Calculated properties

Calculations on LaScO3 (R-3) with r2SCAN yield a Hill-averaged shear modulus GH of 48.16 GPa, an aggregate Young's modulus Y (VRH) of 129.4 GPa, an elastic tensor component C11 of 233.6 GPa, an elastic tensor component C12 of 128.1 GPa, an elastic tensor component C13 of 92.12 GPa and an elastic tensor component C33 of 173.0 GPa.
With PET-OMat-S (machine-learned potential), we obtain for ZrTi2Mn (P4/mmm, #123) a Hill-averaged shear modulus GH of 37.19 GPa, an aggregate Young's modulus Y (VRH) of 100.9 GPa, an elastic tensor component C11 of 219.0 GPa, an elastic tensor component C12 of 77.56 GPa, an elastic tensor component C13 of 78.16 GPa and an elastic tensor component C33 of 158.0 GPa.
Calculations on HfZr5N5 (C2/m) with PET-OMat-S (machine-learned potential) yield a Hill-averaged shear modulus GH of 118.0 GPa, an aggregate Young's modulus Y (VRH) of 299.1 GPa, a polycrystalline Poisson's ratio ν (Hill average) of 0.268, a polycrystalline P-wave velocity of 6.782 km s⁻¹, a transverse acoustic velocity vT in polycrystalline form of 3.821 km s⁻¹ and a Debye temperature from elastic constants of 536.0 K.
Calculations on MgPtAs (F-43m, #216) with PET-OMat-S (machine-learned potential) yield a Hill-averaged shear modulus GH of 19.35 GPa, an aggregate Young's modulus Y (VRH) of 54.29 GPa, an elastic tensor component C11 of 107.2 GPa, an elastic tensor component C12 of 85.60 GPa, an elastic tensor component C44 of 28.62 GPa and a polycrystalline Poisson's ratio ν (Hill average) of 0.403.
With PET-OMat-S (machine-learned potential), we obtain for SrMgGa4 (P-6m2) a Hill-averaged shear modulus GH of 13.85 GPa, an aggregate Young's modulus Y (VRH) of 36.80 GPa, an elastic tensor component C11 of 75.80 GPa, an elastic tensor component C12 of 32.34 GPa, an elastic tensor component C13 of 36.31 GPa and an elastic tensor component C33 of 30.63 GPa.
Calculations on HfTiCr6C4N4 (P-1, #2) with SevenNet-l3i5 (machine-learned potential) yield a Hill-averaged shear modulus GH of 68.43 GPa, an aggregate Young's modulus Y (VRH) of 186.4 GPa, a Γ-point frequency of the computational cell's topmost phonon branch of 656.7 cm^-1, a polycrystalline Poisson's ratio ν (Hill average) of 0.362, a polycrystalline P-wave velocity of 6.735 km s⁻¹ and a transverse acoustic velocity vT in polycrystalline form of 3.130 km s⁻¹.
With PET-OMAD-S (machine-learned potential), we obtain for Nb4GaGe (P4/mcc, #124) a Hill-averaged shear modulus GH of 83.23 GPa, an aggregate Young's modulus Y (VRH) of 213.2 GPa, an elastic tensor component C11 of 249.6 GPa, an elastic tensor component C12 of 123.7 GPa, an elastic tensor component C13 of 119.0 GPa and an elastic tensor component C33 of 238.9 GPa.
Calculations on ZrRhSb (F-43m) with PET-MAD-S 1.6 (machine-learned potential) yield a Hill-averaged shear modulus GH of 61.97 GPa, an aggregate Young's modulus Y (VRH) of 161.3 GPa, an elastic tensor component C11 of 214.3 GPa, an elastic tensor component C12 of 95.90 GPa, an elastic tensor component C44 of 63.88 GPa and a polycrystalline Poisson's ratio ν (Hill average) of 0.301.
With SevenNet-0 (machine-learned potential), we obtain for Fe2Co7Si3 (Immm) a Hill-averaged shear modulus GH of 49.56 GPa, an aggregate Young's modulus Y (VRH) of 137.1 GPa, a Γ-point frequency of the computational cell's topmost phonon branch of 354.8 cm^-1, an energy of mixing ΔE_mix (reference states: Fe3Si and Co3Si, both in space group Fm-3m) of -35.69 meV/atom, a polycrystalline Poisson's ratio ν (Hill average) of 0.383 and a polycrystalline P-wave velocity of 5.836 km s⁻¹.
Calculations on Pd3Au2Mg (Cmmm, #65) with EAM (force field) (remark: doubtful: it relaxed to a cell whose proportions differ from the given one's by over 8%) yield a Hill-averaged shear modulus GH of 32.87 GPa, an aggregate Young's modulus Y (VRH) of 91.34 GPa, a Γ-point frequency of the computational cell's topmost phonon branch of 344.6 cm^-1, a polycrystalline Poisson's ratio ν (Hill average) of 0.389, a polycrystalline P-wave velocity of 3.820 km s⁻¹ and a transverse acoustic velocity vT in polycrystalline form of 1.627 km s⁻¹.
Calculations on AgHg2BSe4 (I-4, #82) with PBEsol yield a Hill-averaged shear modulus GH of 18.43 GPa, an aggregate Young's modulus Y (VRH) of 50.41 GPa, an elastic tensor component C11 of 80.39 GPa, an elastic tensor component C12 of 55.11 GPa, an elastic tensor component C13 of 55.48 GPa and an elastic tensor component C33 of 78.35 GPa.
With r2SCAN+D3(BJ), we obtain for AuTe2Br (P1, #1) a Hill-averaged shear modulus GH of 9.46 GPa, an aggregate Young's modulus Y (VRH) of 26.12 GPa and a polycrystalline Poisson's ratio ν (Hill average) of 0.380.
Calculations on Cd4ZnHgS3Te3 (Cm) with Stillinger-Weber (force field) yield a Hill-averaged shear modulus GH of 24.23 GPa, an aggregate Young's modulus Y (VRH) of 63.14 GPa, a Γ-point frequency of the computational cell's topmost phonon branch of 391.8 cm^-1, an energy of mixing ΔE_mix (reference states: Cd4Hg2S3Te3 and Cd4Zn2S3Te3, both in space group Cm) of -4.371 meV/atom, a polycrystalline Poisson's ratio ν (Hill average) of 0.303 and a polycrystalline P-wave velocity of 3.814 km s⁻¹.
Calculations on Mo4Ni3 (P6/mmm) with EAM (force field) yield a Hill-averaged shear modulus GH of 81.11 GPa, an aggregate Young's modulus Y (VRH) of 209.7 GPa, an elastic tensor component C11 of 321.8 GPa, an elastic tensor component C12 of 128.2 GPa, an elastic tensor component C13 of 85.19 GPa and an elastic tensor component C33 of 284.0 GPa.
With PET-OMat-S (machine-learned potential), we obtain for In5PAs2Sb2 (I-4m2, #119) a Hill-averaged shear modulus GH of 22.14 GPa, an aggregate Young's modulus Y (VRH) of 56.90 GPa, an elastic tensor component C11 of 77.19 GPa, an elastic tensor component C12 of 20.42 GPa, an elastic tensor component C13 of 34.77 GPa and an elastic tensor component C33 of 62.63 GPa.
Calculations on Ni2V2O7 (C2/c) with PBEsol (remark: not the ground state) yield a Hill-averaged shear modulus GH of 32.52 GPa, an aggregate Young's modulus Y (VRH) of 87.80 GPa, a Γ-point frequency of the computational cell's topmost phonon branch of 919.8 cm^-1, a maximum atom-resolved spin moment of 1.477 μ_B, a polycrystalline Poisson's ratio ν (Hill average) of 0.350 and a polycrystalline P-wave velocity of 6.004 km s⁻¹.
With PET-OMAD-S (machine-learned potential), we obtain for Sr4YPt4 (C2/m, #12) (remark: doubtful: it relaxed to a cell whose proportions differ from the given one's by over 8%) a Hill-averaged shear modulus GH of 20.25 GPa, an aggregate Young's modulus Y (VRH) of 53.78 GPa, a Γ-point frequency of the computational cell's topmost phonon branch of 176.3 cm^-1, a polycrystalline Poisson's ratio ν (Hill average) of 0.328, a polycrystalline P-wave velocity of 3.044 km s⁻¹ and a transverse acoustic velocity vT in polycrystalline form of 1.540 km s⁻¹.
With MACE-MPA-0 (machine-learned potential), we obtain for Rb2VCl3F (Immm, #71) (remark: not the ground state) a Hill-averaged shear modulus GH of 12.80 GPa, an aggregate Young's modulus Y (VRH) of 32.81 GPa, a polycrystalline Poisson's ratio ν (Hill average) of 0.281, a polycrystalline P-wave velocity of 3.686 km s⁻¹, a transverse acoustic velocity vT in polycrystalline form of 2.032 km s⁻¹ and a Debye temperature from elastic constants of 226.0 K.
Calculations on SbTeSe (C2/m, #12) with PET-OMAD-S (machine-learned potential) yield a Hill-averaged shear modulus GH of 12.77 GPa, an aggregate Young's modulus Y (VRH) of 33.50 GPa, a polycrystalline Poisson's ratio ν (Hill average) of 0.312, a polycrystalline P-wave velocity of 2.698 km s⁻¹, a transverse acoustic velocity vT in polycrystalline form of 1.410 km s⁻¹ and a Debye temperature from elastic constants of 154.1 K.
Calculations on CrFe3Ir4 (I4/mmm, #139) with PET-OMat-S (machine-learned potential) yield a Hill-averaged shear modulus GH of 189.2 GPa, an aggregate Young's modulus Y (VRH) of 448.2 GPa, an elastic tensor component C11 of 386.2 GPa, an elastic tensor component C12 of 131.2 GPa, an elastic tensor component C13 of 167.8 GPa and an elastic tensor component C33 of 432.5 GPa.
Calculations on Pt4Au3 (R-3m, #166) with PET-OMat-S (machine-learned potential) yield a Hill-averaged shear modulus GH of 34.81 GPa, an aggregate Young's modulus Y (VRH) of 98.40 GPa, an elastic tensor component C11 of 266.7 GPa, an elastic tensor component C12 of 164.0 GPa, an elastic tensor component C13 of 150.1 GPa and an elastic tensor component C33 of 249.8 GPa.
Calculations on Sr4CuPd3 (Pm) with PET-MAD-S 1.6 (machine-learned potential) yield a Hill-averaged shear modulus GH of 14.39 GPa, an aggregate Young's modulus Y (VRH) of 37.56 GPa, a Γ-point frequency of the computational cell's topmost phonon branch of 215.0 cm^-1, an energy of mixing ΔE_mix (reference states: SrCu and SrPd, both in space group R-3m) of -44.35 meV/atom, a polycrystalline Poisson's ratio ν (Hill average) of 0.305 and a polycrystalline P-wave velocity of 3.337 km s⁻¹.
Calculations on La4CuZn (P4/mmm) with MACE-MPA-0 (machine-learned potential) yield a Hill-averaged shear modulus GH of 15.30 GPa, an aggregate Young's modulus Y (VRH) of 39.79 GPa, an elastic tensor component C11 of 53.62 GPa, an elastic tensor component C12 of 27.49 GPa, an elastic tensor component C13 of 24.43 GPa and an elastic tensor component C33 of 42.15 GPa.
Calculations on Pt4CuAl3 (Fmmm, #69) with PET-OMAD-S (machine-learned potential) yield a Hill-averaged shear modulus GH of 72.30 GPa, an aggregate Young's modulus Y (VRH) of 192.8 GPa, a polycrystalline Poisson's ratio ν (Hill average) of 0.333, a polycrystalline P-wave velocity of 4.579 km s⁻¹, a transverse acoustic velocity vT in polycrystalline form of 2.289 km s⁻¹ and a Debye temperature from elastic constants of 317.9 K.